Calculated properties

Calculations on hcp Cu with DFT (r2SCAN) (remark: without LO-TO splitting) yield a highest zone-center phonon of 259 cm⁻¹.